Crystal & System & Method & Remark & Result \\
\hline
sapphire (Al2O3) & Ca-Ca pair (Ca_Al–Ca_Al), most favourable atomic arrangement for each defect charge & hybrid DFT (HSE06) & the pair may not be bound; the supercell may bias an open shell's anisotropy; not checked against measurements & transition level above the valence band top at a hydrostatic volume change of -1.5% (-1/-2) 1.880 eV; transition level above the valence band top at a hydrostatic volume change of +1.5% (-1/-2) 1.812 eV; transition level above the valence band top at -2% biaxial strain in the (001) plane (-1/-2) 1.906 eV; transition level above the valence band top at +2% biaxial strain in the (001) plane (-1/-2) 1.580 eV; transition level above the valence band top at -1% strain under uniaxial stress along [100] in the most favourable orientation (-1/-2) 1.871 eV; transition level above the valence band top at +1% strain under uniaxial stress along [100] in the most favourable orientation (-1/-2) 1.826 eV \\
ferroelectric orthorhombic HfO2 & N-Al pair (N_O–Al_Hf), +3 charge state, spin-1/2, at the O site with 3 Hf neighbors at an average distance of 2.10 Å, near-C1 symmetry & DD-PBE0 on HSE06 geometries & the electron may be partly the host's own & net spin on all the Al atoms 0.02 electrons; net spin on all the Hf atoms 0.02 electrons; net spin on all the N atoms 0.57 electrons; net spin on all the O atoms 0.39 electrons \\
Rh(111) (clean surface) & F atom (in F4W; bonded to W; one of 4 alike) of the adsorbed product of the step WF5* → WF4* + F* (earlier: WF6 dissociates at its bond to F), coverage 1.01 × 10¹⁴ cm⁻² & RPBE ΔSCF on r²SCAN+rVV10 geometries & its lab check passed, but had no case like this; the product may have lower forms & core-level F 1s binding energy (from the Fermi level, calibrated to one measured line) 684.55 eV \\
the aqueous cleavage of the Si-Cl bond of Si(SiH3)3-Cl (a cluster model of silicon after a halogen's etch) by HF & no further explicit waters, etchant at 1 mol/L, direct path with no adduct & ωB97M-V/C-PCM//B3LYP-D4 & this method missed its lab check; the change with temperature is unreliable & log10 of the Eyring rate per bond in s⁻¹ (80 °C, 1 mol/L of etchant) -10.5 \\